Calculated properties

## O4 Ti1 Zr1 (space group I-4m2)
PBE results
remark: doubtful
cell volume per atom: 13.1 Å^3/atom

## Ni3Cu (space group I4/mmm), (100) surface, 7.1 Å film
PBE results
mean density of states in a window of roughly ±0.2 eV centred on E<sub>F</sub>: 1.473 states/eV per atom
spin polarisation in the vicinity of the Fermi level: -70.30 %
largest atomic spin magnetic moment: 0.686 Bohr magnetons